DFT results

## LaRu2Ge2 (space group #139)
r2SCAN results
formation energy from the elements: -0.73 eV/atom

## Pb2CdWO6 (space group #146)
HSE06 results
formation energy from the elements: -1.53 eV/atom